Within GGA-PBEsol, SnSi3Ge2C2 [Cm] (remark: doubtful: the cell and its end members may not have kept one structure) is found to have an alloy formation enthalpy from the Cm parent compounds SnSi3Ge4 and SnSi3C4 of 39.59 meV per atom.